{"compound": "monoclinic HfO2", "space_group": "P2_1/c", "system": "W on the Hf site next to a H interstitial defect, charge -1, spin 1, about C1 symmetry, nucleus: O with 2 Hf at 2.02 to 2.10 Å, 1 W at 2.04 Å and 1 H at 2.13 Å, 2.04 Å from the atom with the most spin", "method": "PBEsol on HSE06 geometries", "isotropic ¹⁷O hyperfine coupling a [MHz]": 2.06, "axial ¹⁷O hyperfine coupling b (A∥ = a + 2b) [MHz]": -2.43, "quadrupole coupling eQVzz/h of ¹⁷O [MHz]": -2.89, "net spin on the atom (in its Voronoi cell) [electrons]": 0.063}
{"compound": "Zn4SeS3", "space_group": "P-43m", "system": "interstitial Ru, an ordered alloy, in the growth that favours it most, with chemical potentials relative to the elements of 0 eV for Ru", "method": "r²SCAN with HSE06 band edges", "remark": "a lower state may be missing; an unsure finite-size correction; not checked against measurements", "formation energy with Fermi level at valence band top (charge +3) [eV]": 1.11}
{"compound": "amorphous In-Ga-Zn oxide (In:Ga:Zn = 3:1:1)", "system": "O atom (bonded to 2 In, 1 Ga and 1 Zn; 2.63 Å from the defect) at an O vacancy (charge 0; the missing O was bonded to 2 In, 1 Ga and 1 Zn; nearest metals Ga at 1.4 Å, In at 2.0 Å, In at 2.2 Å, Zn at 2.6 Å and Ga at 3.2 Å)", "method": "HSE06 on r²SCAN geometries", "remark": "such values missed their lab check; a learned potential made the glass; it may ionize in a larger cell", "quadrupole coupling C_Q of ¹⁷O [MHz]": -2.42}
{"compound": "*SiHF → *SiF + *H over Ir(100)", "method": "harmonic transition-state theory on optB88-vdW//rev-vdW-DF2", "remark": "the same calculation in rev-vdW-DF2 missed its lab check on barriers; the saddle is mainly another motion than the bond's breaking", "log10 of the forward rate constant in s⁻¹ (200 °C)": 12.0, "log10 of the forward rate constant in s⁻¹ (300 °C)": 12.1, "log10 of the forward rate constant in s⁻¹ (400 °C)": 12.1, "log10 of the backward rate constant in s⁻¹ (300 °C, per site at unit coverages)": -0.8}
{"compound": "the reaction MoF6* + Zn* → MoF5* + ZnF* on Mo(110) precovered with 14.3 Zn per nm²", "system": "1.12 nm² cell", "method": "optB88-vdW//rev-vdW-DF2", "remark": "the same calculation in rev-vdW-DF2 missed its lab check on clean surfaces' barriers; the barrier may be too low, as DFT didn't follow the whole path; DFT didn't follow the whole path", "activation barrier from the separately adsorbed reactants [eV]": 0.35}
{"compound": "a-InGaZnO4 with 6.9 surface OH sites per nm²", "system": "band of the Hf-Cl stretch of Cl bonded to Hf (the higher in wavenumber of 2 such; one mode per cell) at the reacting site before the step O-H* + O-HfCl3* → (O)2HfCl2* + HCl (earlier: HfCl4 binds at O-H and loses Cl as HCl), A_cell = 1.2 nm²", "method": "r²SCAN+rVV10", "remark": "one small patch, and a learned potential made the glass", "mean length of the stretching bonds [Å]": 2.323, "Cartesian force constant between the bond's two atoms (along the bond) [eV/Å²]": 15.4}
{"compound": "amorphous In-Ga-O with In:Ga = 1:5", "system": "Ga atom (neighbours O at 1.79, 1.79, 1.87 and 1.94 Å; nearest metal Ga at 2.69 Å; 2.29 Å from the defect) at interstitial H (charge +1; as a hydroxyl; nearest metals Ga at 2.3 Å, Ga at 2.5 Å, In at 2.5 Å, Ga at 2.6 Å and Ga at 3.0 Å)", "method": "LAK ΔSCF on r²SCAN geometries", "remark": "not checked against measurements; a learned potential made the glass; without the cell's charged background, about 0.2 eV higher per unit of positive charge", "core-level Ga 2p binding-energy shift (relative to its element's mean in the defect-free film) [eV]": -0.05}
{"compound": "gaseous Pt(OH)(Me-amd)", "system": "name: (N,N'-dimethylacetamidinato)(hydroxo)platinum", "method": "G0W0@ωB97X-D3(BJ)//ωB97X-D3(BJ)", "remark": "not checked against measurements", "binding energy of occupied level 1 (counted from the highest, with levels of like energy grouped) [eV]": 7.8, "binding energy of occupied level 2 (counted from the highest, with levels of like energy grouped) [eV]": 8.1, "binding energy of occupied level 3 (counted from the highest, with levels of like energy grouped) [eV]": 8.4, "binding energy of occupied level 4 (counted from the highest, with levels of like energy grouped) [eV]": 8.8, "binding energy of occupied level 5 (counted from the highest, with levels of like energy grouped) [eV]": 9.7, "binding energy of occupied level 6 (counted from the highest, with levels of like energy grouped) [eV]": 10.4}
{"compound": "In2O3 in the amorphous state", "system": "In atom (with a share of the trapped electrons; neighbours O at 2.14, 2.17 and 2.18 Å; H at 2.08 Å; nearest metal In at 2.85 Å; 1.69 Å from the defect) at an O vacancy holding one H (charge -1; as H on metal; the missing O was bonded to 3 In; nearest metals In at 1.7 Å, In at 1.9 Å, In at 2.2 Å, In at 3.3 Å and In at 3.7 Å)", "method": "HSE06 on r²SCAN geometries", "remark": "such values missed their lab check, which had only other elements; a learned potential made the glass; the structure isn't a minimum in HSE06; it may ionize in a larger cell; metals trap two of the electrons, and in HSE06 such forms are almost never as stable as charge +1", "quadrupole coupling C_Q of ¹¹⁵In [MHz]": -264, "field-gradient asymmetry η": 0.17}
{"compound": "NiSi", "space_group": "Pnma", "system": "vacancy-mediated Rh diffusion, initial Rh substitution on the Si sublattice with an Si vacancy, most stable pair places Rh on a Ni site, setting b < a < c", "method": "r2SCAN meta-GGA", "Bader charge of Rh (at the transition state) [e]": -0.38, "magnetic moment of Rh (at the transition state) [μB]": 0, "relaxation volume (at the transition state) [Å³]": -6.5, "shortest Rh-Ni distance (at the transition state) [Å]": 2.48, "shortest Rh-Si distance (at the transition state) [Å]": 2.54}
{"compound": "(101)-oriented alpha-cristobalite SiO2 with a silanol number of 4.9 OH/nm2 (all single silanols)", "system": "reaction Si-O-H* + ZrCl4 → Si-O-ZrCl3* + HCl (next cycle's ligand exchange; following O-H* + SiCl4 → O-SiCl3* + HCl and then O-SiCl3* + H2O → O-SiCl2(OH)* + HCl and then O-SiCl2(OH)* + H2O → O-SiCl(OH)2* + HCl and then O-SiCl(OH)2* + H2O → O-Si(OH)3* + HCl; the grafted Si is bonded to one O of the surface), lateral cell size 1.63 nm²", "method": "r²SCAN+rVV10", "length of the new Zr-O bond in the product [Å]": 1.91}
{"compound": "3C-SiC", "space_group": "F-43m", "system": "V migration by the interstitial mechanism, path: the lowest for long-range travel, charge +2", "method": "r2SCAN meta-GGA", "remark": "a change of spin could lower the barrier; a rival form or path lies close; not checked against measurements", "migration barrier at a hydrostatic volume change of -1.5% [eV]": 2.901, "migration barrier at a hydrostatic volume change of +1.5% [eV]": 2.800, "migration barrier at -2% biaxial strain in the (001) plane in the most favourable orientation [eV]": 2.790, "migration barrier at +2% biaxial strain in the (001) plane in the most favourable orientation [eV]": 2.617, "migration barrier at -1% strain under uniaxial stress along [110] in the most favourable orientation [eV]": 2.755, "migration barrier at +1% strain under uniaxial stress along [110] in the most favourable orientation [eV]": 2.719}
{"compound": "amorphous Si3N4 surface terminated with 4.3 NH2 and 4.3 NH per nm²", "system": "etch step (*N)SiF3 + HF(g) → *NH + SiF4(g) (HF breaking the last Si-N back bond; once the site has reacted with 2 HF), four-coordinate Si site, Si-F = 1.58/1.58/1.58 Å and Si-N = 1.67 Å in the initial state, 1.67 Å bond dissociates, 1.16 nm² periodic cell", "method": "r²SCAN+rVV10", "remark": "not checked against measurements; one patch of a glass that a learned potential made; one site of one small amorphous model; the surface is metastable, as it has a lower form", "adsorption energy before reaction (negative if bound) [eV]": -0.85}
{"compound": "SnSSe/ZrS2 heterobilayer (top/bottom) in AbC/AcB stacking, upper layer Se-Sn-S bottom to top", "system": "stacking notation starts at the bottom, capitals mark anions, common in-plane lattice imposed on the layers", "method": "rev-vdW-DF2 with spin-orbit coupling", "remark": "not checked against measurements", "valence band maximum relative to the vacuum above (at Γ) [eV]": -6.215, "share of the valence band maximum on layer 1 from the bottom [%]": 1, "share of the valence band maximum on layer 2 from the bottom [%]": 99, "conduction band minimum relative to the vacuum above (at M) [eV]": -5.680, "share of the conduction band minimum on layer 1 from the bottom [%]": 98, "share of the conduction band minimum on layer 2 from the bottom [%]": 2}
{"compound": "amorphous In-Ga-Zn-O (In:Ga:Zn = 1:2:1)", "system": "Ga atom (bonded to 4 O; 2.09 Å from the defect) at an O vacancy with one H 3.9 Å away (charge -1; as H on metal; the missing O was bonded to 2 Ga and 1 Zn; the metals nearest to the vacant site are Ga at 1.3 Å, Ga at 2.1 Å, In at 2.1 Å, Ga at 3.3 Å and Ga at 3.4 Å)", "method": "LAK on r²SCAN geometries", "remark": "such values missed their lab check; a learned potential made the glass; metals trap two of the electrons, and in HSE06 such forms are almost never as stable as charge +1", "quadrupole coupling C_Q of ⁷¹Ga [MHz]": -11.9}
{"compound": "zinc-blende GaP", "space_group": "F-43m", "system": "Hf on Ga's site next to a vacancy of Ga, in the lowest form on its migration path", "method": "HSE06 hybrid DFT", "remark": "a rival form or path lies close; not checked against measurements", "lowest principal value of the elastic dipole (positive if it expands the crystal) (charge -2, Fermi level at the valence band top) [eV]": -7.7, "middle principal value of the elastic dipole (positive if it expands the crystal) (charge -2, Fermi level at the valence band top) [eV]": -3.1, "highest principal value of the elastic dipole (positive if it expands the crystal) (charge -2, Fermi level at the valence band top) [eV]": 0.0}
{"compound": "otherwise H-covered diamond(001)-2×1", "system": "reaction BH2* → BH* + H* (decomposition of an adsorbed fragment; the group's H moves to a surface C atom that is bonded to its site) at the two atoms of one dimer (C-BH2 and bare C), lateral cell area of 1.01 nm²", "method": "ωB97M-V//r²SCAN+rVV10 with a CCSD(T) cluster correction", "remark": "r2SCAN+rVV10 missed its lab check on barriers; the surface rearranged as it relaxed", "activation barrier [eV]": 1.08}
{"compound": "monoclinic As2Se3", "space_group": "P2_1/c", "system": "Ar interstitial defect, using elemental reference phases for the atomic chemical potentials", "method": "HSE06 hybrid DFT", "remark": "a lower state may be missing; the guest may have taken a host atom's site; not checked against measurements", "formation energy with Fermi level at valence band top (charge +2) [eV]": 1.34}
{"compound": "dissociation of SiI3N(CH3)2* into SiI2N(CH3)2* and I* on the Si-terminated HfSi(210) surface (lattice parameters b < c < a)", "method": "harmonic transition-state theory on r²SCAN+rVV10//rev-vdW-DF2", "remark": "the same calculation in rev-vdW-DF2 missed its lab check on barriers; an adsorbate has partly split; it probably has a faster way to split; further bonds break past the saddle", "log10 of the forward rate constant in s⁻¹ (200 °C)": 11.3, "log10 of the forward rate constant in s⁻¹ (300 °C)": 11.6, "log10 of the forward rate constant in s⁻¹ (400 °C)": 11.7}
{"compound": "otherwise H-saturated Si(110) surface", "system": "band of the bend of SiH bonded to three Si (6 modes per cell) beside the reacting site before the step SiHCl3(g) → SiHCl2* + Cl* (at two bonded surface atoms (bare Si and bare Si)), A_cell = 1.3 nm²", "method": "DFT (PBEsol)", "remark": "not checked against measurements", "infrared intensity (per cell, field normal to the surface) [km/mol]": 2.5}
{"compound": "bimolecular gas-phase exchange Ta(CH3)2Cl3 + Al(CH3)3 → Ta(CH3)3Cl2 + Al(CH3)2Cl", "method": "ωB97X-D3(BJ)", "Ta-Cl distance (reacting bond in the first reactant) [Å]": 2.28, "Ta-Cl Mayer bond order (reacting bond in the first reactant)": 1.16, "Hirshfeld charge on the Ta in the first reactant [e]": 0.65, "Al-C distance (reacting bond in the second reactant) [Å]": 1.96, "Al-C Mayer bond order (reacting bond in the second reactant)": 1.05, "Hirshfeld charge on the Al in the second reactant [e]": 0.59}
{"compound": "parallel GaSe bilayer at 50% of the interlayer displacement from AbbA BccB to AbbA CaaC stacking", "system": "compressed along the stacking direction at 2 GPa, stacking written bottom first, anions in caps", "method": "r²SCAN+rVV10", "remark": "not checked against measurements", "energy (enthalpy) relative to AbbA BccB stacking [meV per unit cell]": 30.52, "interlayer spacing between the facing atomic planes [Å]": 3.110}
{"compound": "the reaction SiH3CH3* → CH3* + SiH3* on Si-terminated NiSi2(111) precovered with 1.7 PF3 per nm²", "system": "1.15 nm² cell", "method": "RPBE//rev-vdW-DF2", "remark": "not checked against measurements; an adsorbed state may be short-lived", "reaction energy (each species adsorbed separately) [eV]": -0.84}
{"compound": "an SnS-type monolayer of PbGeSSe (Ge and S above, Pb and Se below)", "system": "uniform polarization reversal at fixed lattice", "method": "HSE06 on r²SCAN+rVV10 geometries", "remark": "not checked against measurements; not at this method's own saddle", "switching barrier [meV per 4-atom cell]": 341.63}
{"compound": "Zr-doped rocksalt ZnO with Zr on 4.17% of cation sites and charge-compensating cation vacancies on 4.17%", "system": "fully relaxed, single Zn44Zr2O48 SQS", "method": "r²SCAN+rVV10", "effective coordination number of Zr": 5.6, "mean bond length of Zr [Å]": 2.094, "effective coordination number of Zn": 5.9, "mean bond length of Zn [Å]": 2.125, "effective coordination number of O": 5.7, "mean bond length of O [Å]": 2.124}
{"compound": "wurtzite AlN", "space_group": "P63mc", "system": "Na on Al's site, net spin 2 μB at charge +2 and 3 μB at charge +1", "method": "r2SCAN meta-GGA", "remark": "the spin is unsure; may be a broken-symmetry spin state; one charge would lose its carrier to a band; such values missed their lab check", "relaxation energy (charge +2, from the geometry of charge +1) [eV]": 0.33, "Huang Rhys factor (charge +2, from the geometry of charge +1)": 4.1, "effective phonon energy (charge +2, along the +2/+1 configuration coordinate) [meV]": 55, "relaxation energy (charge +1, from the geometry of charge +2) [eV]": 0.34, "Huang Rhys factor (charge +1, from the geometry of charge +2)": 4.3, "effective phonon energy (charge +1, along the +2/+1 configuration coordinate) [meV]": 57}
{"compound": "gaseous MgCp(vinyl)", "system": "name: (cyclopentadienyl)(vinyl)magnesium", "method": "CCSD(T)//ωB97X-D3(BJ)", "remark": "not checked against measurements", "vertical ionization energy [eV]": 8.90, "adiabatic ionization energy [eV]": 8.28}
{"compound": "a Ga vacancy with added 3 H near the interface of pseudomorphic Al0.25Ga0.75N on GaN(0001)", "system": "4.2 Å into the Al0.25Ga0.75N from interface 1, the Ga face, (0001), of GaN against Al0.25Ga0.75N", "method": "r2SCAN meta-GGA", "remark": "one site in one model; not checked against measurements", "binding energy (positive if bound) relative to 3 separate atoms of interstitial H 5.0 Å into the Al0.25Ga0.75N (Fermi level at mid-gap of GaN) [eV]": 9.90, "binding energy (positive if bound) relative to 3 separate atoms of interstitial H 5.0 Å into the Al0.25Ga0.75N (Fermi level at the CBM of GaN) [eV]": 9.68}
{"compound": "RP-type layered perovskite Sr5Sn4O13", "system": "zero-stress Cmc2_1 structure, axes as in the ideal tetragonal RP cell, a ≤ b", "method": "DFT (PBEsol)", "remark": "not checked against measurements", "mean polar displacement of Sn along a [Å]": 0.004, "mean polar displacement of Sn along b [Å]": 0.004, "mean polar displacement of Sn along c [Å]": 0.000, "ionic polarization from formal charges [μC/cm²]": 2.3}
{"compound": "single Ni adatom on monolayer h-BN under 1.5% of biaxial tension", "method": "DFT (PBEsol)", "remark": "the same calculation in r2SCAN+rVV10 missed its lab check on barriers", "hopping diffusion barrier in the easiest direction [eV]": 0.317}
{"compound": "a rearranged form of bare monoclinic ZrO2(001), after adsorbing 8.4 HF per nm²", "system": "1.07 nm² cell", "method": "RPBE//r²SCAN+rVV10", "remark": "a rebuilt layer, which a real surface needn't reach", "shift of the vacuum level from the unmodified surface (against the potential deep in the slab) [eV]": -0.26}
{"compound": "one H₂O added to a-Ga-Zn-O (Ga:Zn = 1:2), either as a molecule or as 2 OH", "system": "at a site beside a void where it rests at charge 0 as two hydroxyls, with O bonded to Ga at 1.92 Å, Zn at 2.00 Å, Zn at 2.19 Å, and O bonded to Ga at 1.86 Å, Zn at 1.95 Å", "method": "HSE06 hybrid DFT", "remark": "a learned potential made the glass; not checked against measurements, and a related check on crystals missed; one site in one model", "energy as two hydroxyls less that as the whole molecule [eV]": -0.24}